Calculated properties

Calculations on In_Ge substitutional impurity in free-standing monolayer GeS with a puckered honeycomb lattice with r2SCAN+rVV10 (remark: such values missed their lab check) yield a (+/0) thermodynamic transition level above the valence band edge of 0.28 eV, a donor ionization energy (+/0) of 1.70 eV, a defect level ε(+1/0) with respect to the vacuum level of -5.06 eV, an acceptor ionization energy (0/−) of 0.96 eV, a (0/−) thermodynamic transition level below the conduction band edge of 1.02 eV and a defect level ε(0/-1) with respect to the vacuum level of -4.38 eV.

Calculations on interstitial Mo in In4AsP3 (P-43m) (an ordered alloy) with HSE06 (remark: a lower state may be missing; less sure for a partly filled d or f shell; a charge may not be stable; this method missed its lab check) yield a (+/0) thermodynamic transition level above the valence band edge of 0.96 eV and a donor ionization energy (+/0) of 0.19 eV.